First-principles data

[SevenNet-l3i5 (machine-learned potential)] MgOSc2Y [P4/mmm, tetragonal], neutral Sc self-interstitial, 30 atoms per supercell, pure elements as reference: formation energy = 3.00 eV
[SOGGA11] Ca2Cu4Zn3Al [P-4m2], neutral Al-on-Cu antisite (site 3 of 3), 30-atom cell, from the pure elements (remark: doubtful: it includes the strain energy of another functional's geometry): formation energy = 0.23 eV
[HSE06] Pb3S4SeSn2 [Imm2, orthorhombic], neutral Pb self-interstitial, 30 atoms per supercell, pure elements as reference: formation energy = 1.77 eV
[r2SCAN] NbPdTiZn [P4mm, tetragonal], neutral Pd on the Nb site, 32 atoms per supercell, pure elements as reference: formation energy = -0.37 eV
[PET-OMat-S (machine-learned potential)] Mg3NbCo8 [P3m1], neutral Mg vacancy (next to 12 Co, 1 Mg and 3 Nb), 36-atom cell, from the pure elements: formation energy = 2.34 eV
[r2SCAN+rVV10] CoIrTa4 [P4/mcc, tetragonal], neutral Co on the Ir site, 24 atoms per supercell, pure elements as reference: formation energy = 0.65 eV
[PET-OMat-S+D3(BJ) (machine-learned potential)] Hf3S2Se6Ti [P3m1, trigonal], neutral S self-interstitial, 48 atoms per supercell, pure elements as reference: formation energy = 1.92 eV
[r2SCAN+SOC] MoSi6Zr2 [C222, orthorhombic], neutral Si vacancy defect (next to 3 Mo, 5 Si and 2 Zr), 36 atoms per supercell, pure elements as reference (remark: doubtful: it includes the strain energy of another functional's geometry): formation energy = 2.18 eV
[AM05] K3BiAs6Se12 [P-3], neutral K interstitial, 44-atom cell, from the pure elements (remark: doubtful: it includes the strain energy of another functional's geometry): formation energy = -0.31 eV
[r2SCAN+SOC] Mo2S6Ta, neutral Mo vacancy defect (site 1 of 2) in a sheet, 27 atoms per supercell, pure elements as reference: formation energy = 6.80 eV
[r2SCAN-L] ordered PtS0.8Se1.2 [P-3m1, trigonal], neutral Pt self-interstitial, 60 atoms per supercell, pure elements as reference (remark: doubtful: it includes the strain energy of another functional's geometry): formation energy = 1.71 eV
[HSE06] Ba5In2Sn [Fmmm], neutral In-on-Sn antisite, 32-atom cell, from the pure elements (remark: doubtful: it includes the strain energy of another functional's geometry): formation energy = 0.89 eV
[r2SCAN] BaBi2Mg2 [I4/mmm, tetragonal], neutral Ba vacancy defect, 45 atoms per supercell, pure elements as reference (remark: doubtful): formation energy = 3.41 eV
[HSE06] Al2BInP4 [Pm, monoclinic], neutral P vacancy defect (site 4 of 4), 32 atoms per supercell, pure elements as reference (remark: doubtful: it includes the strain energy of another functional's geometry): formation energy = 2.18 eV
[PBEsol] RuCoCu2Al6 [P3m1], neutral Cu vacancy (next to 8 Al and 3 Co), 30-atom cell, from the pure elements: formation energy = 1.39 eV
[rMS-RPBEl] Ag3Au2Mg4 [P-3m1, trigonal], neutral Mg on the Ag site (8-fold site), 36 atoms per supercell, pure elements as reference (remark: doubtful: it includes the strain energy of another functional's geometry): formation energy = 0.33 eV
[LDA] AuInSb [P3m1, trigonal], neutral In vacancy defect, 27 atoms per supercell, pure elements as reference (remark: doubtful: it includes the strain energy of another functional's geometry): formation energy = 1.11 eV
[LDA] HfO6SiSn2 [R3, rhombohedral], neutral Sn self-interstitial, 40 atoms per supercell, pure elements as reference (remark: doubtful: it includes the strain energy of another functional's geometry): formation energy = 1.86 eV
[PET-OMat-S (machine-learned potential)] Y5Pt2Ag [I4/mcm], neutral Pt vacancy, 32-atom cell, from the pure elements: formation energy = 3.23 eV
[r2SCAN] ordered Ga0.125Al0.875P [P3m1, trigonal], neutral Al on the P site (site 3 of 8), 48 atoms per supercell, pure elements as reference: formation energy = 4.74 eV
[r2SCAN+D3(BJ)] CaO4S [I41/a, tetragonal], neutral O self-interstitial, 24 atoms per supercell, pure elements as reference: formation energy = 2.54 eV
[PET-OMat-S (machine-learned potential)] BPt2 [Fddd, orthorhombic], neutral H at an interstitial site, 24-atom supercell, B-rich conditions: formation energy = 0.63 eV
[PET-OMat-S (machine-learned potential)] GePd9Ti2 [P4/mmm, tetragonal], neutral Ge on the Ti site, 48 atoms per supercell, pure elements as reference: formation energy = 0.82 eV
[r2SCAN] Al5CoCuNi3 [P4mm, tetragonal], neutral Ni on the Cu site, 40 atoms per supercell, pure elements as reference: formation energy = -0.81 eV
[LDA] Hg3Se2Te4Zn3 [Cm, monoclinic], neutral Hg vacancy defect (site 2 of 3), 36 atoms per supercell, pure elements as reference (remark: doubtful: it includes the strain energy of another functional's geometry): formation energy = 1.31 eV
[PBEsol] NiGe2 [Fm-3m], neutral Ge vacancy, 24-atom cell, Ge-rich: formation energy = 1.05 eV
[LDA] Au2InPd [P4/mmm, tetragonal], neutral Pd vacancy defect, 32 atoms per supercell, pure elements as reference (remark: doubtful: it includes the strain energy of another functional's geometry): formation energy = 1.30 eV
[HSE06] In6NPAs4 [Pm], neutral In vacancy (site 5 of 6), 24-atom cell, from the pure elements (remark: doubtful: it includes the strain energy of another functional's geometry): formation energy = 3.08 eV
[MACE-MPA-0 (machine-learned potential)] TaRh7 [Fm-3m], neutral O interstitial, 32-atom cell, Rh-rich: formation energy = 0.83 eV
[MS1] AgBiCu2F8 [I-4, tetragonal], neutral Ag on the Cu site (site 2 of 2), 24 atoms per supercell, pure elements as reference (remark: doubtful: it includes the strain energy of another functional's geometry): formation energy = 2.42 eV
[rev-vdW-DF2] CdHgSe4Zn2 [Pm, monoclinic], neutral Zn vacancy defect (site 2 of 2), 32 atoms per supercell, pure elements as reference (remark: doubtful: it includes the strain energy of another functional's geometry): formation energy = 2.63 eV
[r2SCAN] Hf3Zr3AlBi2 [P-62m], neutral Al-on-Bi antisite, 27-atom cell, from the pure elements: formation energy = 0.57 eV